DFT results

Within r2SCAN, ClO8Se2Y3 in Pnma is found to have a theoretical Eg^dir of 4.85 eV.

beta-NaO7P2Ti was studied in HSE06, where its theoretical Eg^dir equals 3.21 eV.

C30H22 in P-1 was studied in HSE06, where its theoretical Eg^dir equals 4.07 eV and its theoretical electronic band gap Eg with SOC included equals 3.95 eV.

Within HSE06, AcBa2NpO6 in P2_1/c is found to have a theoretical Eg^dir of 3.20 eV.

Within HSE06, AlHS in Pnnm is found to have a theoretical Eg^dir of 4.40 eV and a theoretical electronic band gap Eg with SOC included of 4.40 eV.

α-Cl3NY2 was studied in HSE06, where its theoretical Eg^dir equals 4.85 eV and its theoretical electronic band gap Eg with SOC included equals 4.85 eV.

HfSe6Zr2 in P-31m was studied in HSE06, where its theoretical Eg^dir equals 1.87 eV, its theoretical electronic band gap Eg with SOC included equals 0.86 eV and its theoretical minimum vertical band gap in the presence of SOC equals 1.74 eV.

GaGeAsS in P3m1 was studied in HSE06, where its theoretical Eg^dir equals 1.53 eV and its theoretical electronic band gap Eg with SOC included equals 1.50 eV.

ordered BeTe0.75Se0.25 in P-4m2 was studied in HSE06, where its theoretical Eg^dir equals 2.62 eV, its theoretical electronic band gap Eg with SOC included equals 2.33 eV and its theoretical minimum vertical band gap in the presence of SOC equals 2.33 eV.

Within HSE06, Fe2IrO9Sr3 in P-3m1 is found to have a theoretical Eg^dir of 1.64 eV.

Within HSE06, Ba8Bi4H2O in I4/mmm is found to have a theoretical Eg^dir of 1.04 eV, a theoretical electronic band gap Eg with SOC included of 0.47 eV and a theoretical minimum vertical band gap in the presence of SOC of 0.47 eV.

F12MgSb2 in C2 was studied in HSE06, where its theoretical Eg^dir equals 6.90 eV, its theoretical electronic band gap Eg with SOC included equals 6.89 eV and its theoretical minimum vertical band gap in the presence of SOC equals 6.89 eV.